Calculated properties

Compound & Space group & System & Method & Remark & Result \\
\hline
FeCoB₂ & Pmn2₁, orthorhombic & - & DFT-PBE & doubtful: the average over energy may be far from the value at the Fermi level itself, and can even change the other way & spin polarization P close to the Fermi level -48.30 % \\
SrCaScReO₆ & F4̄3m, cubic & superlattice, 1/1 stacking & DFT (r2SCAN) & doubtful & spin polarization P close to the Fermi level 87.83 %; maximum spin magnetic moment on a single atom 1.558 μ_B \\